DFT results

Task: estimate the PBEsol+DMFT result for intermetallic CoIr3Pt8 (C2/m).
Answer: calculated band gap Eg 0.00 eV

In the lab, Ba2V2O7 (P-1) shows a static permittivity of 7 (ceramic, microwave frequency).
Q: What does r²SCAN give for the barium vanadium oxide Ba2V2O7 (C2/m)?
A: The ε(0) is 9.5.

Q: What does GGA-PBEsol give for La2PdAl6 (P-3m1)?
A: The enthalpy of formation is -0.53 eV atom⁻¹.

Task: estimate the PET-OMAD-S (machine-learned potential) result for intermetallic TiNbRu2 (P4/mmm) (+3.6% shear, axes [100] and [001]) (remark: without LO-TO splitting).
Answer: highest optical phonon frequency at Γ 254 1/cm

Q: What does HSE give for Sn2Cd2As3Sb (C2)?
A: The enthalpy of formation is -0.17 eV atom⁻¹.

Q: What does GGA-PBEsol give for ScLa2 (I4/mmm)?
A: The crystal density is 5.856 g/cm3, the average distance from each atom to its closest neighbor is 3.427 Å, the cell parameter a is 3.597 Å, the unit cell dimension c is 14.15 Å and the average of the 8 shortest interatomic distances from the Sc site is 3.427 Å.

Task: estimate the DFT-LDA result for the nickel boride NiB4 (R-3m) (-2% biaxial strain parallel to (0001)).
Answer: DOS near EF (about ±0.2 eV) 0.163 states/eV per atom, ΔE vs. the undeformed cell 7.806 meV/atom and direction-averaged in-plane stress σip (positive for tension) -8.771 GPa

Task: estimate the PET-OMat-S (machine-learned potential) result for Y4Ru3Pd (P4/mmm) (remark: without LO-TO splitting).
Answer: highest optical phonon frequency at Γ 213 1/cm

Task: estimate the rVV10 result for AlSCl (P3m1).
Answer: calculated band gap Eg 3.55 eV

Q: What does GGA-PBEsol give for the aluminum oxide AlO (Immm)?
A: The minimum optical phonon frequency ω_min at the Γ point (imaginary modes negative) is 324.9 1/cm, the isotropic average of the lattice thermal conductivity tensor at 300 K is 42.21 W/(m·K) and the average lattice thermal conductivity of the isotopically pure crystal at 300 K is 42.23 W/(m·K).

Q: What does DFT-LDA give for the lithium titanium arsenide LiTi2As3 (P-4m2)?
A: The enthalpy of formation is -0.70 eV atom⁻¹.

Task: estimate the GGA-PBEsol result for the cadmium tin arsenide CdSnAs2 (P-4m2) (remark: without LO-TO splitting).
Answer: highest optical phonon frequency at Γ 220 1/cm